Simulation summary

rev-vdW-DF2 with HSE06 band edges run on cubic BAs, Cl at an interstitial site, atoms exchanged with reservoirs of the pure elements (remark: a lower state may be missing; not checked against measurements) finished: formation energy (EF = Eg/2) = 5.95 eV, most stable charge state with the Fermi level at midgap = 0.00 e